Relaxed structures from a DFT study of In on Si's site at the threading edge (a-type) dislocation in SiC (P63mc)

They can include metastable forms and reference structures, such as a clean host or a free molecule. Learned potentials proposed many of the starting structures, and made any amorphous part.

The defect in the perfect supercell (C240InSi239, charge -1), relaxed in r2SCAN:
480
Lattice="15.3883 -15.992 0 15.3883 15.992 0 0 0 10.0766" pbc="T T T"
Si 12.298 -10.641 -0.001
Si 18.478 -10.641 -0.001
In 0 0 0.01
Si 6.178 0.001 -0.001
Si 24.598 0.001 -0.001
Si 12.3 10.64 -0.001
Si 18.477 10.64 -0.001
C 13.849 -13.324 1.889
C 16.928 -13.324 1.889
C 12.308 -10.653 1.888
C 15.388 -10.657 1.884
C 18.469 -10.653 1.888
C 7.695 -7.996 1.887
C 10.771 -7.991 1.888
C 13.849 -7.992 1.887
C 16.927 -7.992 1.887
C 20.006 -7.991 1.888
C 6.158 -5.333 1.887
C 9.234 -5.329 1.887
C 12.311 -5.328 1.887
C 15.388 -5.328 1.887
C 18.465 -5.328 1.887
C 21.543 -5.329 1.887
C 24.619 -5.333 1.887
C 4.62 -2.668 1.884
C 7.697 -2.666 1.887
C 10.774 -2.665 1.887
C 13.85 -2.664 1.887
C 16.926 -2.664 1.887
C 20.003 -2.665 1.887
C 23.079 -2.666 1.887
C 26.157 -2.668 1.884
C 3.08 -0.001 1.889
C 6.164 -0.002 1.888
C 9.238 -0.001 1.888
C 12.313 0 1.887
C 15.388 0 1.887
C 18.464 0 1.887
C 21.539 -0.001 1.888
C 24.613 -0.001 1.888
C 27.697 -0.001 1.889
C 4.619 2.667 1.888
C 7.696 2.665 1.888
C 10.773 2.664 1.887
C 13.85 2.664 1.887
C 16.927 2.664 1.887
C 20.004 2.664 1.887
C 23.08 2.665 1.888
C 26.157 2.667 1.888
C 6.156 5.332 1.888
C 9.232 5.329 1.888
C 12.31 5.328 1.887
C 15.388 5.328 1.887
C 18.466 5.328 1.887
C 21.544 5.329 1.888
C 24.621 5.332 1.888
C 7.693 7.996 1.887
C 10.769 7.992 1.888
C 13.848 7.992 1.888
C 16.928 7.992 1.888
C 20.008 7.992 1.888
C 12.305 10.653 1.888
C 15.388 10.656 1.888
C 18.472 10.653 1.888
C 13.848 13.324 1.889
C 16.929 13.324 1.889
C 0 0 2.134
Si 13.848 -11.55 2.514
Si 16.928 -11.55 2.514
Si 9.234 -8.884 2.518
Si 12.31 -8.881 2.519
Si 15.388 -8.884 2.517
Si 18.466 -8.881 2.519
Si 21.542 -8.884 2.518
Si 7.695 -6.219 2.518
Si 10.772 -6.217 2.518
Si 13.85 -6.218 2.518
Si 16.927 -6.218 2.518
Si 20.005 -6.217 2.518
Si 23.082 -6.219 2.518
Si 6.155 -3.554 2.517
Si 9.233 -3.553 2.518
Si 12.311 -3.553 2.518
Si 15.388 -3.553 2.518
Si 18.465 -3.553 2.518
Si 21.543 -3.553 2.518
Si 24.622 -3.554 2.517
Si 4.617 -0.888 2.514
Si 7.697 -0.889 2.519
Si 10.773 -0.889 2.519
Si 13.85 -0.888 2.518
Si 16.927 -0.888 2.518
Si 20.003 -0.888 2.519
Si 23.08 -0.889 2.519
Si 26.16 -0.888 2.514
Si 3.075 1.775 2.519
Si 6.154 1.776 2.518
Si 9.233 1.776 2.518
Si 12.311 1.777 2.518
Si 15.388 1.777 2.518
Si 18.466 1.777 2.518
Si 21.544 1.776 2.518
Si 24.622 1.776 2.518
Si 27.702 1.775 2.519
Si 4.615 4.442 2.518
Si 7.693 4.441 2.518
Si 10.771 4.441 2.518
Si 13.849 4.442 2.518
Si 16.927 4.442 2.518
Si 20.006 4.441 2.518
Si 23.084 4.441 2.518
Si 26.162 4.442 2.518
Si 9.231 7.106 2.518
Si 12.309 7.106 2.518
Si 15.388 7.107 2.518
Si 18.467 7.106 2.518
Si 21.546 7.106 2.519
Si 10.769 9.77 2.519
Si 13.849 9.772 2.518
Si 16.928 9.773 2.518
Si 20.007 9.77 2.519
Si 12.311 12.436 2.514
Si 15.388 12.44 2.519
Si 18.465 12.436 2.514
Si 15.388 -14.211 2.564
Si 1.542 -0.891 2.564
Si 29.235 -0.891 2.564
C 13.847 -11.538 4.408
C 16.929 -11.538 4.408
C 9.234 -8.884 4.413
C 12.31 -8.878 4.413
C 15.388 -8.879 4.412
C 18.467 -8.878 4.413
C 21.542 -8.884 4.413
C 7.697 -6.22 4.413
C 10.773 -6.216 4.413
C 13.85 -6.216 4.412
C 16.927 -6.216 4.412
C 20.004 -6.216 4.413
C 23.079 -6.22 4.413
C 6.16 -3.557 4.412
C 9.236 -3.554 4.412
C 12.312 -3.552 4.413
C 15.388 -3.552 4.413
C 18.465 -3.552 4.413
C 21.541 -3.554 4.412
C 24.616 -3.557 4.412
C 4.628 -0.893 4.408
C 7.7 -0.89 4.413
C 10.775 -0.889 4.413
C 13.85 -0.888 4.413
C 16.926 -0.888 4.413
C 20.002 -0.888 4.413
C 23.076 -0.89 4.413
C 26.149 -0.892 4.408
C 3.078 1.776 4.415
C 6.157 1.776 4.414
C 9.234 1.776 4.413
C 12.311 1.777 4.413
C 15.388 1.777 4.413
C 18.465 1.777 4.413
C 21.542 1.776 4.413
C 24.62 1.776 4.414
C 27.699 1.777 4.415
C 4.616 4.443 4.414
C 7.693 4.441 4.413
C 10.771 4.441 4.413
C 13.849 4.441 4.413
C 16.927 4.441 4.413
C 20.005 4.441 4.413
C 23.083 4.441 4.413
C 26.16 4.443 4.414
C 9.23 7.105 4.413
C 12.309 7.105 4.413
C 15.388 7.106 4.413
C 18.467 7.105 4.413
C 21.546 7.105 4.413
C 10.767 9.768 4.413
C 13.848 9.77 4.414
C 16.928 9.77 4.414
C 20.01 9.768 4.413
C 12.302 12.429 4.408
C 15.388 12.437 4.415
C 18.475 12.429 4.408
C 15.388 -14.19 4.453
C 1.561 -0.902 4.453
C 29.216 -0.902 4.453
Si 13.848 -13.314 5.044
Si 16.928 -13.314 5.044
Si 12.311 -10.657 5.036
Si 15.388 -10.658 5.035
Si 18.465 -10.657 5.036
Si 7.696 -7.997 5.037
Si 10.772 -7.994 5.037
Si 13.85 -7.994 5.036
Si 16.927 -7.994 5.036
Si 20.004 -7.994 5.037
Si 6.158 -5.332 5.036
Si 9.234 -5.33 5.037
Si 12.311 -5.329 5.037
Si 15.388 -5.329 5.036
Si 18.465 -5.329 5.037
Si 21.543 -5.33 5.036
Si 24.619 -5.332 5.036
Si 4.619 -2.667 5.035
Si 7.696 -2.666 5.036
Si 10.773 -2.665 5.037
Si 13.85 -2.665 5.037
Si 16.927 -2.665 5.037
Si 20.004 -2.665 5.037
Si 23.081 -2.666 5.036
Si 26.157 -2.667 5.035
Si 3.09 -0.006 5.044
Si 6.158 -0.002 5.036
Si 9.235 -0.001 5.037
Si 12.312 0 5.037
Si 15.388 0 5.037
Si 18.465 0 5.037
Si 21.541 -0.001 5.037
Si 24.618 -0.002 5.036
Si 27.687 -0.006 5.044
Si 4.613 2.663 5.039
Si 7.692 2.664 5.037
Si 10.771 2.665 5.037
Si 13.849 2.665 5.037
Si 16.927 2.665 5.037
Si 20.005 2.665 5.037
Si 23.084 2.664 5.037
Si 26.164 2.663 5.039
Si 6.153 5.33 5.037
Si 9.231 5.329 5.037
Si 12.31 5.33 5.037
Si 15.388 5.331 5.037
Si 18.467 5.33 5.037
Si 21.546 5.329 5.037
Si 24.624 5.33 5.037
Si 7.692 7.995 5.037
Si 10.769 7.994 5.037
Si 13.849 7.996 5.037
Si 16.928 7.996 5.037
Si 20.008 7.994 5.037
Si 12.307 10.658 5.036
Si 15.388 10.664 5.039
Si 18.47 10.658 5.036
Si 13.839 13.318 5.044
Si 16.938 13.318 5.044
Si 0 0 5.053
C 13.841 -13.306 6.916
C 16.935 -13.306 6.916
C 12.307 -10.652 6.924
C 15.388 -10.655 6.924
C 18.47 -10.652 6.924
C 7.695 -7.996 6.925
C 10.771 -7.991 6.925
C 13.849 -7.991 6.925
C 16.927 -7.991 6.925
C 20.006 -7.991 6.925
C 6.158 -5.333 6.925
C 9.234 -5.329 6.925
C 12.311 -5.328 6.925
C 15.388 -5.328 6.925
C 18.465 -5.328 6.925
C 21.542 -5.329 6.925
C 24.618 -5.333 6.925
C 4.622 -2.669 6.924
C 7.698 -2.666 6.925
C 10.774 -2.665 6.925
C 13.85 -2.664 6.925
C 16.926 -2.664 6.925
C 20.003 -2.665 6.925
C 23.079 -2.666 6.925
C 26.155 -2.669 6.924
C 3.1 -0.004 6.916
C 6.165 -0.001 6.924
C 9.238 -0.001 6.925
C 12.313 0 6.925
C 15.388 0 6.925
C 18.463 0 6.925
C 21.538 -0.001 6.925
C 24.612 -0.001 6.924
C 27.677 -0.004 6.916
C 4.62 2.667 6.929
C 7.697 2.665 6.926
C 10.773 2.664 6.926
C 13.85 2.664 6.926
C 16.927 2.664 6.926
C 20.003 2.664 6.926
C 23.08 2.665 6.926
C 26.157 2.667 6.929
C 6.156 5.332 6.926
C 9.232 5.329 6.925
C 12.31 5.328 6.926
C 15.388 5.328 6.926
C 18.466 5.328 6.926
C 21.544 5.329 6.925
C 24.62 5.332 6.926
C 7.693 7.996 6.925
C 10.769 7.991 6.925
C 13.848 7.992 6.926
C 16.928 7.992 6.926
C 20.008 7.991 6.925
C 12.305 10.652 6.924
C 15.388 10.656 6.929
C 18.472 10.652 6.924
C 13.836 13.308 6.916
C 16.941 13.308 6.916
C 0 0 6.953
Si 1.572 0.908 7.547
Si 29.204 0.908 7.548
Si 15.388 14.176 7.547
Si 12.307 -12.429 7.563
Si 15.388 -12.439 7.555
Si 18.469 -12.429 7.563
Si 10.77 -9.768 7.557
Si 13.849 -9.771 7.556
Si 16.927 -9.771 7.556
Si 20.006 -9.768 7.557
Si 9.233 -7.105 7.556
Si 12.311 -7.106 7.556
Si 15.388 -7.106 7.556
Si 18.466 -7.106 7.556
Si 21.544 -7.105 7.556
Si 4.618 -4.444 7.556
Si 7.695 -4.442 7.556
Si 10.772 -4.441 7.556
Si 13.85 -4.441 7.556
Si 16.927 -4.441 7.556
Si 20.004 -4.441 7.556
Si 23.082 -4.442 7.556
Si 26.159 -4.444 7.556
Si 3.077 -1.777 7.555
Si 6.157 -1.777 7.556
Si 9.234 -1.777 7.556
Si 12.311 -1.777 7.556
Si 15.388 -1.777 7.556
Si 18.465 -1.777 7.556
Si 21.542 -1.777 7.556
Si 24.62 -1.777 7.556
Si 27.7 -1.777 7.555
Si 4.626 0.887 7.563
Si 7.699 0.887 7.557
Si 10.774 0.888 7.557
Si 13.85 0.888 7.556
Si 16.926 0.888 7.556
Si 20.002 0.888 7.557
Si 23.078 0.887 7.557
Si 26.151 0.887 7.563
Si 6.156 3.554 7.558
Si 9.233 3.552 7.557
Si 12.311 3.553 7.557
Si 15.388 3.553 7.557
Si 18.466 3.553 7.557
Si 21.544 3.552 7.557
Si 24.621 3.554 7.558
Si 7.694 6.219 7.557
Si 10.77 6.216 7.557
Si 13.849 6.217 7.557
Si 16.928 6.217 7.557
Si 20.007 6.216 7.557
Si 23.083 6.219 7.557
Si 9.232 8.883 7.556
Si 12.307 8.879 7.557
Si 15.388 8.882 7.558
Si 18.47 8.879 7.557
Si 21.545 8.883 7.556
Si 13.844 11.541 7.563
Si 16.933 11.541 7.563
C 15.388 -12.436 9.449
C 3.079 -1.778 9.449
C 27.698 -1.778 9.449
C 1.74 1.004 9.375
C 29.037 1.005 9.375
C 15.388 13.983 9.375
C 12.284 -12.394 9.456
C 18.493 -12.394 9.456
C 10.761 -9.755 9.451
C 13.848 -9.765 9.451
C 16.929 -9.765 9.451
C 20.015 -9.755 9.451
C 9.23 -7.101 9.451
C 12.31 -7.103 9.451
C 15.388 -7.103 9.451
C 18.467 -7.103 9.451
C 21.546 -7.101 9.451
C 4.621 -4.448 9.451
C 7.696 -4.442 9.451
C 10.773 -4.441 9.451
C 13.85 -4.44 9.451
C 16.927 -4.44 9.451
C 20.004 -4.441 9.451
C 23.08 -4.442 9.451
C 26.156 -4.448 9.451
C 6.162 -1.778 9.451
C 9.237 -1.777 9.451
C 12.312 -1.776 9.451
C 15.388 -1.776 9.451
C 18.464 -1.777 9.451
C 21.54 -1.777 9.451
C 24.615 -1.778 9.451
C 4.668 0.89 9.456
C 7.714 0.889 9.451
C 10.78 0.888 9.451
C 13.851 0.888 9.451
C 16.925 0.888 9.451
C 19.997 0.888 9.451
C 23.062 0.889 9.451
C 26.109 0.89 9.456
C 6.165 3.559 9.452
C 9.237 3.553 9.451
C 12.312 3.551 9.451
C 15.388 3.551 9.451
C 18.464 3.551 9.451
C 21.54 3.552 9.451
C 24.611 3.559 9.452
C 7.697 6.221 9.451
C 10.77 6.212 9.451
C 13.849 6.213 9.451
C 16.928 6.213 9.451
C 20.007 6.212 9.451
C 23.079 6.221 9.451
C 9.232 8.882 9.451
C 12.302 8.865 9.451
C 15.388 8.871 9.452
C 18.475 8.865 9.451
C 21.544 8.882 9.451
C 13.825 11.504 9.456
C 16.951 11.504 9.456
Si 13.817 -13.303 10.065
Si 16.959 -13.304 10.065
Si 15.388 -10.663 10.072
Si 7.694 -7.995 10.075
Si 10.767 -7.988 10.075
Si 13.85 -7.993 10.074
Si 16.927 -7.993 10.074
Si 20.009 -7.988 10.075
Si 6.156 -5.331 10.074
Si 9.232 -5.328 10.075
Si 12.311 -5.329 10.075
Si 15.388 -5.329 10.075
Si 18.466 -5.329 10.075
Si 21.544 -5.328 10.075
Si 24.62 -5.331 10.074
Si 4.614 -2.665 10.072
Si 7.695 -2.665 10.074
Si 10.773 -2.665 10.075
Si 13.85 -2.665 10.075
Si 16.927 -2.665 10.075
Si 20.004 -2.665 10.075
Si 23.082 -2.665 10.074
Si 26.163 -2.665 10.072
Si 3.113 0.016 10.065
Si 9.242 0 10.075
Si 12.314 0 10.075
Si 15.388 0 10.075
Si 18.463 0 10.075
Si 21.535 0 10.075
Si 27.663 0.016 10.065
Si 4.624 2.67 10.074
Si 7.699 2.665 10.075
Si 10.774 2.664 10.075
Si 13.85 2.664 10.075
Si 16.927 2.664 10.075
Si 20.003 2.664 10.075
Si 23.078 2.665 10.075
Si 26.152 2.67 10.074
Si 6.158 5.334 10.075
Si 9.232 5.328 10.075
Si 12.31 5.328 10.075
Si 15.388 5.328 10.075
Si 18.466 5.328 10.075
Si 21.544 5.328 10.075
Si 24.619 5.334 10.075
Si 7.695 7.997 10.075
Si 10.768 7.987 10.075
Si 13.848 7.99 10.075
Si 16.929 7.99 10.075
Si 20.009 7.987 10.075
Si 15.388 10.651 10.074
Si 13.846 13.286 10.065
Si 16.931 13.286 10.065

The defect in the perfect supercell (C240InSi239, net moment 1 μB), relaxed in r2SCAN:
480
Lattice="15.3883 -15.992 0 15.3883 15.992 0 0 0 10.0766" pbc="T T T"
Si 16.927 -13.32 0.05
Si 12.307 -10.662 0.001
Si 7.694 -7.997 -0.001
Si 10.77 -7.996 -0.001
Si 13.847 -7.993 0
Si 20.007 -7.993 0
Si 3.088 -0.001 0.046
Si 30.766 -0.001 0.046
Si 7.7 2.664 0
Si 10.776 2.665 -0.001
Si 20.003 2.666 -0.001
Si 23.078 2.666 -0.001
Si 26.155 2.664 0
Si 6.159 5.33 0.001
Si 9.236 5.33 0
Si 12.313 5.331 -0.001
Si 15.389 5.331 -0.001
Si 18.465 5.331 -0.001
Si 21.542 5.331 -0.001
Si 24.618 5.33 0
Si 7.696 7.996 -0.001
Si 10.772 7.994 -0.001
Si 13.85 7.996 -0.001
Si 16.927 7.997 -0.001
Si 20.005 7.996 -0.001
Si 15.388 10.662 -0.001
Si 18.466 10.662 -0.001
C 13.847 -13.327 1.888
C 16.927 -13.303 1.929
C 12.308 -10.661 1.889
C 15.383 -10.654 1.885
C 18.471 -10.654 1.885
C 7.695 -7.998 1.888
C 10.772 -7.997 1.888
C 13.847 -7.993 1.888
C 16.927 -7.993 1.887
C 20.007 -7.993 1.888
C 6.159 -5.335 1.887
C 9.235 -5.332 1.887
C 12.311 -5.33 1.887
C 15.389 -5.33 1.887
C 18.466 -5.33 1.887
C 21.543 -5.33 1.887
C 24.619 -5.332 1.887
C 4.624 -2.673 1.882
C 7.7 -2.668 1.886
C 10.776 -2.666 1.887
C 13.851 -2.665 1.887
C 16.927 -2.665 1.887
C 20.003 -2.665 1.887
C 23.079 -2.666 1.887
C 26.154 -2.668 1.886
C 3.1 -0.012 1.927
C 6.169 -0.001 1.882
C 9.242 -0.001 1.887
C 12.315 0 1.887
C 15.39 0.001 1.887
C 18.465 0.001 1.887
C 21.539 0 1.887
C 24.613 0 1.887
C 27.686 -0.001 1.883
C 30.754 -0.012 1.927
C 4.619 2.665 1.888
C 7.698 2.665 1.889
C 10.775 2.665 1.888
C 13.851 2.666 1.888
C 16.927 2.666 1.888
C 20.003 2.666 1.888
C 23.079 2.665 1.888
C 26.156 2.665 1.889
C 6.158 5.331 1.889
C 9.235 5.33 1.888
C 12.312 5.331 1.888
C 15.389 5.331 1.888
C 18.466 5.331 1.888
C 21.543 5.331 1.888
C 24.62 5.33 1.888
C 7.695 7.995 1.888
C 10.771 7.994 1.887
C 13.85 7.996 1.888
C 16.927 7.997 1.888
C 20.005 7.996 1.888
C 12.307 10.657 1.887
C 15.388 10.661 1.888
C 18.467 10.662 1.888
C 13.843 13.319 1.882
C 16.927 13.328 1.888
Si 15.383 -14.215 2.531
Si 13.848 -11.55 2.519
Si 16.927 -11.528 2.52
Si 9.233 -8.886 2.519
Si 12.309 -8.884 2.519
Si 15.386 -8.879 2.517
Si 18.468 -8.879 2.517
Si 21.545 -8.885 2.519
Si 7.697 -6.222 2.518
Si 10.773 -6.22 2.518
Si 13.849 -6.217 2.518
Si 16.927 -6.217 2.518
Si 20.005 -6.217 2.518
Si 23.082 -6.22 2.518
Si 6.161 -3.558 2.516
Si 9.237 -3.555 2.517
Si 12.313 -3.553 2.518
Si 15.389 -3.553 2.518
Si 18.465 -3.553 2.518
Si 21.542 -3.553 2.518
Si 24.617 -3.555 2.517
Si 1.539 -0.89 2.534
Si 4.641 -0.9 2.521
Si 7.704 -0.89 2.516
Si 10.778 -0.889 2.518
Si 13.852 -0.888 2.518
Si 16.927 -0.888 2.518
Si 20.002 -0.888 2.518
Si 23.077 -0.889 2.518
Si 26.151 -0.89 2.516
Si 29.214 -0.901 2.521
Si 3.083 1.777 2.531
Si 6.16 1.774 2.519
Si 9.237 1.776 2.519
Si 12.314 1.777 2.519
Si 15.389 1.777 2.519
Si 18.465 1.777 2.519
Si 21.541 1.777 2.519
Si 24.617 1.776 2.519
Si 27.695 1.774 2.519
Si 4.619 4.442 2.519
Si 7.697 4.441 2.52
Si 10.774 4.442 2.519
Si 13.851 4.443 2.519
Si 16.927 4.443 2.519
Si 20.004 4.443 2.519
Si 23.081 4.442 2.519
Si 26.158 4.441 2.52
Si 9.233 7.106 2.519
Si 12.311 7.107 2.519
Si 15.389 7.108 2.519
Si 18.466 7.108 2.519
Si 21.543 7.107 2.519
Si 10.77 9.77 2.518
Si 13.849 9.773 2.518
Si 16.927 9.774 2.519
Si 20.006 9.773 2.519
Si 12.305 12.434 2.516
Si 15.387 12.44 2.518
Si 18.468 12.44 2.518
C 15.383 -14.215 4.422
C 13.849 -11.548 4.415
C 16.927 -11.51 4.398
C 9.234 -8.886 4.413
C 12.31 -8.884 4.414
C 15.386 -8.875 4.412
C 18.469 -8.875 4.412
C 21.544 -8.884 4.414
C 7.699 -6.223 4.412
C 10.774 -6.221 4.413
C 13.85 -6.216 4.412
C 16.927 -6.216 4.413
C 20.005 -6.216 4.412
C 23.08 -6.221 4.413
C 6.166 -3.562 4.41
C 9.24 -3.557 4.412
C 12.314 -3.554 4.412
C 15.39 -3.553 4.413
C 18.465 -3.553 4.412
C 21.54 -3.554 4.412
C 24.614 -3.557 4.412
C 1.539 -0.888 4.425
C 4.654 -0.907 4.393
C 7.71 -0.892 4.41
C 10.781 -0.89 4.412
C 13.854 -0.889 4.412
C 16.927 -0.889 4.413
C 20.001 -0.889 4.413
C 23.074 -0.89 4.412
C 26.144 -0.892 4.41
C 29.201 -0.907 4.393
C 3.083 1.777 4.422
C 6.16 1.774 4.415
C 9.238 1.776 4.413
C 12.314 1.777 4.413
C 15.39 1.777 4.413
C 18.465 1.777 4.413
C 21.541 1.777 4.413
C 24.616 1.776 4.413
C 27.694 1.774 4.415
C 4.618 4.444 4.415
C 7.696 4.441 4.414
C 10.774 4.442 4.413
C 13.851 4.442 4.413
C 16.927 4.442 4.413
C 20.004 4.442 4.413
C 23.081 4.442 4.414
C 26.159 4.441 4.414
C 9.232 7.106 4.413
C 12.311 7.107 4.413
C 15.389 7.108 4.413
C 18.466 7.108 4.413
C 21.544 7.107 4.413
C 10.767 9.769 4.412
C 13.848 9.772 4.413
C 16.927 9.774 4.414
C 20.007 9.772 4.413
C 12.3 12.43 4.41
C 15.385 12.439 4.415
C 18.469 12.439 4.415
Si 13.846 -13.328 5.042
Si 16.927 -13.301 5.004
Si 12.308 -10.661 5.038
Si 15.383 -10.651 5.037
Si 18.472 -10.651 5.037
Si 7.695 -7.999 5.037
Si 10.771 -7.997 5.037
Si 13.846 -7.991 5.037
Si 16.927 -7.992 5.037
Si 20.009 -7.991 5.037
Si 6.16 -5.336 5.036
Si 9.236 -5.333 5.036
Si 12.311 -5.329 5.037
Si 15.388 -5.329 5.037
Si 18.466 -5.329 5.037
Si 21.544 -5.329 5.037
Si 24.619 -5.333 5.036
Si 4.629 -2.674 5.036
Si 7.702 -2.669 5.035
Si 10.777 -2.666 5.036
Si 13.852 -2.665 5.037
Si 16.927 -2.665 5.037
Si 20.003 -2.665 5.037
Si 23.078 -2.666 5.036
Si 26.152 -2.669 5.035
Si 3.115 -0.022 5.018
Si 6.173 -0.007 5.038
Si 9.244 -0.002 5.037
Si 12.316 0 5.037
Si 15.39 0 5.037
Si 18.464 0.001 5.037
Si 21.538 0 5.037
Si 24.61 -0.002 5.037
Si 27.681 -0.007 5.038
Si 30.739 -0.022 5.018
Si 4.62 2.663 5.042
Si 7.698 2.663 5.038
Si 10.775 2.665 5.037
Si 13.851 2.666 5.037
Si 16.927 2.666 5.037
Si 20.003 2.666 5.037
Si 23.079 2.665 5.037
Si 26.156 2.663 5.038
Si 6.158 5.33 5.038
Si 9.235 5.329 5.037
Si 12.312 5.33 5.037
Si 15.389 5.331 5.037
Si 18.465 5.331 5.037
Si 21.542 5.331 5.037
Si 24.62 5.329 5.037
Si 7.695 7.995 5.037
Si 10.771 7.993 5.037
Si 13.85 7.996 5.037
Si 16.927 7.997 5.037
Si 20.005 7.996 5.037
Si 12.306 10.656 5.036
Si 15.387 10.663 5.037
Si 18.467 10.663 5.037
Si 13.837 13.318 5.036
Si 16.927 13.329 5.042
C 16.927 -13.078 6.837
C 3.28 -0.098 6.846
C 30.574 -0.099 6.846
C 13.841 -13.327 6.931
C 12.305 -10.659 6.927
C 15.372 -10.624 6.926
C 18.482 -10.624 6.926
C 7.696 -8 6.926
C 10.771 -7.996 6.926
C 13.844 -7.985 6.925
C 16.927 -7.987 6.925
C 20.01 -7.985 6.925
C 6.165 -5.343 6.925
C 9.237 -5.334 6.925
C 12.311 -5.328 6.925
C 15.389 -5.328 6.925
C 18.466 -5.328 6.925
C 21.543 -5.328 6.925
C 24.617 -5.334 6.925
C 4.645 -2.697 6.925
C 7.708 -2.672 6.924
C 10.779 -2.666 6.925
C 13.853 -2.665 6.925
C 16.927 -2.665 6.925
C 20.002 -2.665 6.925
C 23.076 -2.666 6.925
C 26.146 -2.672 6.924
C 6.211 -0.004 6.926
C 9.256 -0.001 6.925
C 12.32 0 6.925
C 15.391 0 6.926
C 18.463 0 6.926
C 21.534 0 6.925
C 24.598 -0.001 6.925
C 27.643 -0.004 6.926
C 4.625 2.665 6.931
C 7.704 2.666 6.926
C 10.778 2.666 6.926
C 13.853 2.666 6.926
C 16.927 2.666 6.926
C 20.002 2.666 6.926
C 23.077 2.666 6.926
C 26.15 2.666 6.927
C 6.161 5.332 6.927
C 9.237 5.33 6.926
C 12.313 5.33 6.926
C 15.389 5.331 6.926
C 18.465 5.331 6.926
C 21.542 5.331 6.926
C 24.618 5.33 6.926
C 7.695 7.996 6.926
C 10.77 7.992 6.926
C 13.85 7.995 6.926
C 16.927 7.995 6.926
C 20.005 7.995 6.926
C 12.301 10.65 6.925
C 15.387 10.659 6.926
C 18.467 10.659 6.926
C 13.822 13.295 6.925
C 16.927 13.332 6.931
Si 12.302 -12.439 7.56
Si 15.365 -12.406 7.563
Si 18.489 -12.406 7.563
Si 10.766 -9.773 7.558
Si 13.833 -9.757 7.561
Si 16.927 -9.763 7.56
Si 20.022 -9.758 7.561
Si 9.233 -7.109 7.557
Si 12.305 -7.102 7.558
Si 15.386 -7.103 7.558
Si 18.468 -7.103 7.558
Si 21.549 -7.103 7.558
Si 4.627 -4.459 7.557
Si 7.699 -4.447 7.556
Si 10.773 -4.442 7.557
Si 13.85 -4.44 7.557
Si 16.927 -4.44 7.557
Si 20.005 -4.44 7.557
Si 23.081 -4.442 7.557
Si 26.155 -4.447 7.556
Si 3.111 -1.799 7.553
Si 6.172 -1.783 7.555
Si 9.242 -1.778 7.556
Si 12.315 -1.776 7.557
Si 15.39 -1.776 7.557
Si 18.465 -1.776 7.557
Si 21.539 -1.776 7.557
Si 24.612 -1.778 7.556
Si 27.682 -1.783 7.555
In 1.539 0.869 7.569
Si 4.668 0.867 7.551
Si 7.724 0.887 7.557
Si 10.785 0.888 7.557
Si 13.855 0.889 7.557
Si 16.927 0.889 7.557
Si 20 0.889 7.557
Si 23.07 0.889 7.557
Si 26.131 0.887 7.557
Si 29.187 0.868 7.552
Si 6.164 3.553 7.56
Si 9.239 3.554 7.558
Si 12.315 3.554 7.557
Si 15.39 3.555 7.557
Si 18.465 3.555 7.557
Si 21.54 3.554 7.557
Si 24.615 3.554 7.558
Si 7.7 6.219 7.558
Si 10.774 6.217 7.557
Si 13.851 6.219 7.557
Si 16.927 6.219 7.557
Si 20.003 6.219 7.557
Si 23.081 6.217 7.557
Si 9.234 8.883 7.557
Si 12.308 8.878 7.557
Si 15.389 8.884 7.557
Si 18.466 8.884 7.557
Si 21.547 8.878 7.557
Si 13.839 11.533 7.557
Si 16.927 11.552 7.558
Si 15.355 14.193 7.553
C 6.162 -1.779 9.45
C 27.692 -1.779 9.45
C 12.306 -12.438 9.454
C 15.388 -12.438 9.457
C 18.466 -12.438 9.457
C 10.769 -9.773 9.452
C 13.844 -9.769 9.453
C 16.927 -9.771 9.453
C 20.01 -9.769 9.453
C 9.233 -7.109 9.451
C 12.309 -7.106 9.452
C 15.387 -7.106 9.452
C 18.467 -7.106 9.452
C 21.546 -7.106 9.452
C 4.62 -4.447 9.45
C 7.697 -4.444 9.451
C 10.773 -4.442 9.451
C 13.85 -4.442 9.451
C 16.927 -4.442 9.451
C 20.005 -4.442 9.451
C 23.081 -4.442 9.451
C 26.158 -4.444 9.451
C 3.083 -1.773 9.453
C 9.238 -1.777 9.451
C 12.314 -1.776 9.451
C 15.389 -1.776 9.451
C 18.465 -1.776 9.451
C 21.541 -1.776 9.451
C 24.616 -1.777 9.451
C 4.623 0.884 9.452
C 7.705 0.889 9.451
C 10.779 0.889 9.451
C 13.853 0.889 9.451
C 16.927 0.889 9.451
C 20.002 0.889 9.451
C 23.076 0.889 9.451
C 26.149 0.889 9.451
C 29.232 0.884 9.452
C 6.16 3.554 9.454
C 9.238 3.554 9.452
C 12.314 3.554 9.452
C 15.39 3.555 9.452
C 18.465 3.555 9.452
C 21.541 3.554 9.452
C 24.617 3.554 9.452
C 7.697 6.219 9.452
C 10.774 6.218 9.452
C 13.851 6.219 9.452
C 16.927 6.22 9.452
C 20.004 6.219 9.452
C 23.081 6.218 9.452
C 9.233 8.883 9.451
C 12.31 8.882 9.451
C 15.389 8.884 9.452
C 18.466 8.884 9.452
C 21.545 8.882 9.451
C 13.847 11.545 9.45
C 16.927 11.551 9.453
C 15.384 14.219 9.453
C 1.539 0.891 9.683
Si 13.846 -13.331 10.075
Si 15.385 -10.659 10.075
Si 18.469 -10.659 10.075
Si 16.927 -7.994 10.075
Si 6.158 -5.333 10.075
Si 9.234 -5.332 10.075
Si 12.311 -5.329 10.075
Si 15.388 -5.329 10.075
Si 18.466 -5.329 10.075
Si 21.544 -5.329 10.075
Si 24.62 -5.332 10.075
Si 4.62 -2.667 10.072
Si 7.699 -2.667 10.074
Si 10.775 -2.665 10.075
Si 13.851 -2.664 10.075
Si 16.927 -2.664 10.075
Si 20.003 -2.664 10.075
Si 23.08 -2.665 10.075
Si 26.156 -2.667 10.074
Si 6.164 -0.001 10.073
Si 9.24 0 10.075
Si 12.315 0.001 10.075
Si 15.39 0.001 10.075
Si 18.465 0.001 10.075
Si 21.539 0.001 10.075
Si 24.614 0 10.075
Si 27.69 -0.001 10.073
Si 4.62 2.661 10.075
Si 13.852 2.666 10.075
Si 16.927 2.666 10.075
Si 12.309 10.659 10.075
Si 13.846 13.325 10.072
Si 16.927 13.333 10.073
